Calculated properties

According to r2SCAN, orthorhombic AlPt2Sr2 [Fdd2] has a heat of formation of -1.0 eV atom⁻¹.
At the r2SCANh level, AgScIn7Al7O24 [P3m1] shows a volume of 11 Å³ per atom.